At the rev-vdW-DF2 level, a nanosheet of PbNiI4 (space group C2/m) (layer number N = 1) shows a mean distance to the nearest neighbour of 2.863 Å, a height between the outermost atoms of 3.531 Å, a lattice constant a of 4.147 Å and a lattice constant b of 7.716 Å.
At the r2SCAN meta-GGA level, Ag2LiZn (space group P4/mmm) shows a density of 7.832 g/cm³, a mean distance to the nearest neighbour of 2.707 Å, a mean distance from Zn to its 8 nearest neighbours of 2.707 Å and a mean distance from Li to its 8 nearest neighbours of 2.707 Å.
At the GGA-PBE level, Al2InGa2P5 (space group Imm2) shows a density of 3.510 g/cm³, a mean distance to the nearest neighbour of 2.406 Å, a lattice constant a of 3.952 Å, a lattice constant b of 3.955 Å, a lattice constant c of 28.03 Å and a mean distance from In to its 4 nearest neighbours of 2.540 Å.
At the GGA-PBEsol level, La8SnPb5 (space group I-4) shows a volume of 33.1 Å³ per atom.
At the PBEsol+D3 level, a sheet of SnSSe (space group C2/m) (2 layers) shows an ionization potential of 6.28 eV.
According to DFT-LDA, the (11-20) surface of LiCaGaAs2 (space group P3m1) (4.2 Å film) has an electron affinity of 3.22 eV.
According to GGA-PBE, the (11-20) surface of Be3CdS2Te2 (space group R3m) (7.8 Å film) has a surface energy of 0.23 J/m².
At the WC level, a neutral O vacancy (next to 2 Ti and 1 Zr) in HfZrTi2O8 (space group C222) (36-atom cell, from the pure elements) (remark: doubtful: it includes the strain energy of another functional's geometry) shows a defect formation energy of 5.37 eV.
At the GGA-PBE level, Si substituting for Hf in HfO2 (space group P42/nmc) (under +3% of biaxial strain in the (001) plane, 12.5% Si) shows a calculated widest gap near the Fermi level of 3.918 eV and a calculated gap between filled and empty levels of 3.918 eV. In experiments on undoped HfO2 (phase not stated), the band gap is 6.0 eV.
According to HSE06@PBE, CaHgF4 (space group Cmmm) has a calculated band gap of 4.55 eV.
According to DFT-LDA, a neutral Te antisite on the Sn site (next to 3 S and 3 Te) in Sn2S3Te (space group P3m1) (relative to the pure elements, supercell of 24 atoms) has a defect formation energy of 1.00 eV.
At the PET-MAD-S 1.6 (machine-learned potential) level, Ti3CN2 (space group P-3m1) shows a volume of 9.8 Å³ per atom.
At the PBE0@PBE level, the (001) surface plane of lanthanum niobate (space group I41/a) (d_slab = 11.5 Å) shows an electron affinity of 1.77 eV.
According to DFT-LDA, the (100) surface plane of rutile germanium dioxide (d_slab = 11.1 Å) has a calculated band gap of 1.96 eV. In the lab, bulk GeO2 (rutile, P42/mnm) shows a band gap of 4.6 eV.
At the HSE06@PBE level, GeZrO4 (space group Cmmm) shows a calculated band gap of 3.21 eV.
At the DFT-LDA level, a (010)-oriented film of TiRe (slab thickness ca. 9 Å, Miller indices {110} in the underlying cubic lattice, Hf substitution at the outermost Ti positions) shows a density of states within about 0.2 eV of the Fermi level of 1.076 states/eV per atom.